| Compound | System | Functional | Remark | Length of the O–O bond [angstrom] | O–Si bond length to the surface [angstrom] | Δz above the uppermost heavy atom of the adsorbate-free surface [angstrom] |
|---|---|---|---|---|---|---|
| α-cristobalite SiO2(101) with a surface NH2 density of 4.9 nm⁻² | O atom (in O2; bonded to O, and to Si of the surface) of reacted O3 (split into H2NO (with NH2 from the slab, with no bond to the surface) and O2 (on Si)), coverage 0.61 per nm² | r²SCAN+rVV10 | one of several forms of this termination; the surface is metastable, as it has a lower form; other products may be lower | 1.42 | 1.66 | -0.1 |